Q: What does r2SCAN give for an O atom (bonded to 1 In, 2 Ga and 1 Zn at 1.87 to 2.26 Å) in amorphous form of InGaZnO4 (no defects, quench #5) (remark: such values missed their lab check; a learned potential made the glass; the sign means little, as η is near 1)?
A: The quadrupole coupling C_Q of ¹⁷O is 2.06 MHz and the field-gradient asymmetry η is 0.96.